Calculated properties

Within LAK on r²SCAN geometries, an In atom (bonded to 6 O at 2.15 to 2.31 Å) in amorphous In-Zn-O with In:Zn = 1:1 (quenched, defect-free, sample ID 4) (remark: such values missed their lab check, which had only other elements; a learned potential made the glass) is found to have a quadrupole coupling C_Q of ¹¹⁵In of 102 MHz.
An Al atom (in CH3AlCl; bonded to C and Cl, and to O of the surface) of reacted AlMe2Cl (split into CH3AlCl (on O) and CH3 (on Si)) on dehydrated a-SiO2 (strained, exposed Si sites, 1.4 free OH nm⁻²) (adsorbate coverage of 0.69 per nm²) was studied in r²SCAN on r²SCAN+rVV10 geometries (remark: one small patch, and a learned potential made the glass; the surface is metastable, as it has a lower form; other products may be lower), where its Bader charge of Al (ground state) equals 2.34 e, its Bader charge of Al (with the core hole, counting its charge) equals 2.51 e and its adsorbate's gain of Bader electrons with the core hole (which overstates the charge transfer) equals 0.24.